In experiments on LiInTe2 (tetragonal, I-42d), the static permittivity is 7.9. At the PBEsol level, LiInTe2 (Pmc21) shows a temperature coefficient of the bandgap dE_g/dT around 300 K, excluding thermal expansion of -0.534 meV/K, a PBEsol high-frequency dielectric constant of 7.20, a static dielectric constant (PBEsol) of 9.8 and an average energy of the IR-active phonons calculated with PBEsol of 22 meV.